According to DFT-r2SCAN, the Cl_O defect in a-In-Ga-Zn-O with a cation ratio of In:Ga:Zn = 1:4:1 (charge +1, as a chloride ion, with Cl bonded to Ga at 2.26 Å, Ga at 2.31 Å, Zn at 2.64 Å, Ga at 2.66 Å) (remark: a learned potential made the glass) has an ω_max of the defect (harmonic, host fixed) of 321 1/cm and a net charge on that Cl (Bader partitioning) of -0.62 e.
At the DD-r2SCAN level, a substitutional P impurity at the O site (PO) in monoclinic gallium oxide (3-coordinate O site, mean O–Ga bond length 1.91 Å, spin-only moments 0 μB (charge +3) and 1 μB (charge +2), charge +3 in a higher-lying local minimum) (remark: it has rearranged away from the named sites; a lower electronic state was found; one charge is never the lowest (negative U); one vibration describes it poorly; the host also self-traps holes; such values missed their lab check) shows an emission FWHM at 0 K for hole capture in charge state +2 of 0.40 eV.
At the DFT-HSE06 level, Ar in an interstitial position (Arᵢ) in ordered Mg₀.₂₅Zn₀.₇₅Se (P4̄3m) (atomically ordered alloy) (remark: the carriers may be the host's own; a lower state may be missing; the guest may have taken a host atom's site; a further charge may be stable; this method missed its lab check) shows a most positive stable charge state of 2 e.
According to optB88-vdW//rev-vdW-DF2, SiHCl₃* → SiHCl₂* + Cl* over Si-terminated tetragonal WSi₂(112) in the presence of 4.8 CH₃ per nm² (cell cross-section 1.24 nm^2) (remark: the same calculation in rev-vdW-DF2 missed its lab check on clean surfaces' barriers; the barrier may be too high, as the path starts above the reactants' lowest state; the layer rearranges into a higher form than its reference, and a lower one may exist) has an energy barrier for the surface reaction from the adsorbed initial state of 1.59 eV, a transition-state energy relative to the gas-phase reactant of 1.21 eV and an ETS(covered) − ETS(clean), both relative to the gas phase of 1.15 eV.
According to r2SCAN+rVV10, Y- and Mo-codoped o-HfO₂ (Pca2₁), Y at 6.25% and Mo at 3.12% of the cation sublattice (no applied stress, one SQS realization with cell contents Hf₂₉Y₂MoO₆₄) has an average effective coordination number of Y of 6.7, a mean Y bond length of 2.257 angstrom, an average effective coordination number of Hf of 6.7, a mean Hf bond length of 2.131 angstrom, an average effective coordination number of Mo of 6.0 and a mean Mo bond length of 1.958 angstrom.
At the r2SCAN on HSE06 geometries level, Ge on Zr's site next to interstitial O in monoclinic ZrO2 (P21/c) (charge +1, spin 1/2, about C1 symmetry, nucleus: O with 1 Ge at 1.86 Å and 2 Zr at 2.08 to 2.19 Å, 3.33 Å from the atom with the most spin) shows an eQV_zz/h at the ¹⁷O nucleus of -3.78 MHz and a local spin population from Voronoi analysis of 0.057 electrons.
According to ωB97M-V/SMD//B3LYP-D4, Si–N bond cleavage in SiF₃-NHCH₃ (a cluster model of SiCN) by H₃PO₄ in aqueous solution (associative pathway, 3 additional explicit waters, etchant concentration 1 mol/L) (remark: this method missed its lab check; no saddle was found, so a constrained structure stands in for it) has an electronic energy ΔE of the first TS (formation of the silicon-oxygen bond) with the isolated reactants as zero of -23.7 kJ/mol.
According to PBEsol on r2SCAN geometries, Pd in an interstitial position (Pdᵢ) in tungsten (W) (Pm3̄n) (remark: not checked against measurements) has a dissolution energy of Pd, referenced to bulk Pd of 7.29 eV.
According to r2SCAN on r2SCAN+rVV10 geometries, a surface O atom (bonded to 3 Hf, and to Al of the adsorbate; 1.6 Å below the adsorbate-free surface's top heavy atom) beside the adsorbed product of the step O-H* + O-AlMe(OiPr)* → (O)2Al(OiPr)* + CH4 (earlier: AlMe2(OiPr) monomer binds at O-H and loses Me as CH4) on (1̄11)-oriented monoclinic HfO₂ after surface hydroxylation (2.3 × 10¹⁴ terminal and 2.3 × 10¹⁴ bridging OH groups/cm²) (0.76 nm⁻² coverage) (remark: the product may have lower forms) has a Bader atomic charge q(O) in the electronic ground state of -1.44 e and a final-state Bader charge of O, including the core-hole charge of -0.87 e.
According to DFT-r2SCAN, diffusion of the interstitial H along the Σ3 (112)[1-10] symmetric tilt grain boundary in L12 Al3Sc (remark: not checked against measurements) has a ΔEm ([11̄0]) of 0.56 eV, a ΔEm ([111̄]) of 0.71 eV, a lowest activation energy for migration along the boundary minus that in the bulk of 0.41 eV and a migration barrier in the easiest direction minus the bulk's, plus the segregation energy of -0.34 eV.
At the DFT-r2SCAN level, the (111) surface of HfC (Fm-3m) (16.1 Å slab, with a stepped cut in a cell of 6.56 × 6.56 Å at 60°, on one of the slab's two faces, for the C atom 2.35 Å below the outermost atom) (remark: r2SCAN probably overstates the clean faces' magnetism; may depend on the slab's thickness) shows a q_Bader of -2.04 e, a nearest C–Hf separation of 2.187 angstrom and an on-site magnetic moment m of 0.01 μB.
At the HSE06-D3(BJ)//r2SCAN+rVV10 level, the reaction Ta-O-H* + SiH(NMe2)3 → Ta-O-SiH(NMe2)2* + HNMe2 (next cycle's ligand exchange; following O-H* + TaCl5 → O-TaCl4* + HCl and then O-TaCl4* + H2O → O-TaCl3(OH)* + HCl and then O-TaCl3(OH)* + H2O → O-TaCl2(OH)2* + HCl and then O-TaCl2(OH)2* + H2O → O-TaCl(OH)3* + HCl and then O-TaCl(OH)3* + H2O → O-Ta(OH)4* + HCl; the grafted Ta is bonded to one O and one OH of the surface) on α-cristobalite SiO₂(101) slab with 4.9 single Si–OH groups per square nanometer of surface (slab area 1.63 nm² per cell) (remark: r2SCAN+rVV10 missed its lab check on barriers; a barrierless path may exist; a higher saddle may lie on the way; the saddle covers only a later part of the step; the saddle covers only part of the step) shows a transition-state energy relative to the adsorbed products of 0.60 eV.
According to DFT-r2SCAN, an extra Ir atom in amorphous ZrO2 (charge +3, Fermi level at mid-gap, mean over cells' lowest sites) (remark: not checked against measurements; a learned potential made the glass) has a dissolution energy relative to bulk Ir of 2.51 eV and a solution energy referenced to the isolated Ir atom of -4.60 eV.
According to HSE06 on r2SCAN geometries, an O atom (neighbours Ga at 1.83 Å (which has 4 O), Zn at 2.05 Å (4 O), In at 2.31 Å (4 O), In at 2.60 Å (6 O); 3.31 Å from the defect) at an O vacancy holding one H (charge 0; as H on metal; the missing O was bonded to 2 In and 1 Ga; nearest metals In at 1.7 Å, In at 2.1 Å, Ga at 2.9 Å, Zn at 3.0 Å and Ga at 3.1 Å) in low-density amorphous structure of InGaZnO₄ at 5.53 grams per cubic centimetre (remark: not checked against measurements; a learned potential made the glass; it may ionize in a larger cell; this form is never the stable one in HSE06) has a ¹⁷O a_iso of -56.4 MHz, a smallest-magnitude principal value of the ¹⁷O hyperfine tensor of -48.0 MHz, a ¹⁷O hyperfine tensor eigenvalue of second-largest magnitude of -48.1 MHz and a ¹⁷O HFC tensor principal value of greatest magnitude of -73.3 MHz.
According to DFT-PBEsol, the band of the bend of OH bonded to three Ru (mixed with the antisymmetric Ru-O stretch of OH bonded to three Ru; 2 modes per cell) at the reacting site after the step H2O → OH* + H* (H2O dissociates at a bond to H) on bare Ru(0001) (1.0 nm² cell) (remark: such values missed their lab check in r2SCAN+rVV10; the product may have lower forms) has an intensity-weighted band centre (harmonic) of 473 1/cm.
At the r2SCAN with HSE06 band edges level, Re on Mg's site in MgZn7Se8 (F-43m) (an ordered alloy) (remark: such peaks were too low in GaN) shows an emission maximum assuming radiative electron capture by a center of charge +2 of 1.61 eV.
According to DFT-PBEsol, Fe_2 cluster adsorbed on Ti(0001) (lowest-energy flat-lying configuration) (remark: the program warned about an electronic state; the slab's magnetism may be an artefact; its magnetic state differs between methods) has a minimum Fe–Fe distance within the cluster of 2.50 angstrom, a min. distance to a surface titanium atom of 2.12 angstrom, a cluster net spin magnetic moment from Hirshfeld analysis of 1.5 μB and an adhesion energy relative to the free cluster frozen in its supported geometry (positive = bound) of 8.34 eV.
According to rev-vdW-DF2//r2SCAN+rVV10, EtSH adsorbed on bare 4H-SiC(11-20) (adsorbed without dissociation, 0.93/nm²) (remark: the same calculation in r2SCAN+rVV10 missed its lab check; at best metastable, as a reacted form is lower in r2SCAN+rVV10) has an adsorption energy E_ads (negative = exothermic) of -1.46 eV.
At the PBEsol on HSE06 geometries level, a Si vacancy (charge 0; 2.0 Å into the Si0.75Ge0.25 from the interface; nearest its centre are Si at 0.8 Å, Si at 2.2 Å and Si at 2.3 Å) in a stack of SiO₂ on (001)-oriented Si₀.₇₅Ge₀.₂₅ strained to match the silicon lattice (remark: atoms' shifts narrowly missed their lab check; one small model of the interface; the alloy is an ordered stand-in; atoms move off their sites) shows a defect-induced initial-state O 1s core-level shift for one atom 3.3 Å from the defect center of 0.06 eV, a defect-induced initial-state Si 2p core-level shift for one atom 3.4 Å from the defect center of 0.49 eV, a defect-induced initial-state Si 2p core-level shift for one atom 3.7 Å from the defect center of -0.08 eV, a defect-induced initial-state Ge 2p core-level shift for one atom 3.8 Å from the defect center of 0.04 eV, a defect-induced initial-state Si 2p core-level shift for one atom 3.8 Å from the defect center of -0.48 eV and a defect-induced ΔEB(Si 2p) (initial state, one atom 3.9 Å from the defect center, lower of 2 distinct values there) of -0.12 eV.
At the LAK on r2SCAN geometries level, an O atom (bonded to 1 In and 3 Zn; 3.19 Å from the defect) at an O vacancy (charge +2; the missing O was bonded to 1 In and 3 Zn; nearest metals Zn at 2.2 Å, Zn at 2.2 Å, In at 2.6 Å, Zn at 2.6 Å and Zn at 3.5 Å) in amorphous InZnO_x (In/Zn = 1/3) (remark: such values missed their lab check; a learned potential made the glass) shows a ¹⁷O NMR quadrupolar coupling parameter C_Q of -3.36 MHz.
At the r2SCAN+rVV10//rev-vdW-DF2 level, HCOOH* dissociation to CHOH* + O* on CH₂CHCH₂/Rh(211) with 2.8 CH₂CHCH₂ species/nm² (cell cross-section 1.07 nm^2) (remark: the same calculation in rev-vdW-DF2 missed its lab check on clean surfaces' barriers; the barrier may be too high, as the path starts above the reactants' lowest state; the layer rearranges into a higher form than its reference, and a lower one may exist; the slab's lower magnetic state isn't used) shows an energy barrier for the surface reaction from the adsorbed initial state of 1.04 eV, a transition-state energy relative to the gas-phase reactant of 0.25 eV and an ETS(covered) − ETS(clean), both relative to the gas phase of 0.51 eV.
At the transition-state theory on r2SCAN+rVV10 with RPBE's prefactor level, a single Hf adatom at a square-microfacet (A-type) step on the Co(0001) surface (remark: this method missed its lab check on barriers; only a scale, as the barrier is under 3 kT) shows a terrace diffusion hop rate per path at 400 °C of 1.4e+11 s⁻¹.
At the r2SCAN-D4/SMD//B3LYP-D4 level, In–As bond scission in In(OH)₂(H₂O)-AsH₂, a molecular model of InAs, via acidic hydrolysis with H₃O⁺ in water (microsolvated by 6 additional H2O, c(etchant) = 1 mol/L, bond hydrolysis) (remark: this method missed its lab check; the change with temperature is unreliable; the metal has fewer neighbors than in many solids, so may react far more easily than its film; the metal may hold too few waters; ωB97M-V's barriers on metals are below measured ones) shows a log₁₀(k_TST/s⁻¹) per bond (80 °C, [etchant] = 1 M) of 0.9 and a log₁₀(k_TST/s⁻¹) per bond (160 °C, [etchant] = 1 M) of 3.1.
At the r2SCAN+rVV10 level, a short-circuited Pt(111)/Hf₀.₅Zr₀.₅O₂(111)/Pt(111) capacitor with the film in the ferroelectric Pca2_1 phase (6 cation planes thick, ordered alloy, fcc Pt strained to fit the film, abrupt single-domain model, polarization counted from cubic fluorite, with 1 O added for each outermost cation at its top interface, polarized toward the top interface) (remark: not checked against measurements; an electrode reconstructed; an energy is sensitive to the k-mesh; an electrode reconstructed in the reference capacitor; includes any change in the interface's reconstruction) shows an energy relative to the stoichiometric interface (O₂ reference at 0 K, uncorrected) of -0.89 eV per O added.